tetragonal Cs$_2$TiClBr$_5$(100) in #107 (thickness t = 7.5 Å) was studied in DFT-r2SCAN, where its surface energy equals 0.1 J/m2.